Simulation summary

crystal  symmetry  case  theory  mean NN distance [Å]  smallest first-neighbour distance of zirconium [Å]  d_max from Zr to its first coordination shell [Å]
ZrCdO3  R3c, #161  +1% biaxial strain in the (10-10) plane, other dimensions held  DFT (PBEsol)  2.100  2.063  2.182